rev-vdW-DF2 run on bilayer of H-WSTe (S-W-Te from the bottom) on H-WSTe (Te-W-S from the bottom) in AbA AbA stacking, atomic planes listed from the bottom, A/B/C for anions and a/b/c for cations (remark: not checked against measurements; sensitive to the choice of valence shells) finished: energy relative to AbA BcB stacking = 85.76 meV per unit cell, interlayer spacing between the facing atomic planes = 3.604 Å